compound  symmetry  system  functional  remark  principal ¹⁷⁷Hf hyperfine value (smallest in size) [MHz]  principal ¹⁷⁷Hf hyperfine value (middle in size) [MHz]  principal ¹⁷⁷Hf hyperfine value (largest in size) [MHz]
monoclinic HfO2  P21/c  La on Hf's site next to Ta on Hf's site, charge -1, spin 1/2, about C1 symmetry, nucleus: Hf with 7 O at 2.04 to 2.24 Å, 3.5 Å from the atom with the most spin  HSE  hardly checked against measurements for such a metal; the isotropic part lacks core polarization  5.36  5.93  6.19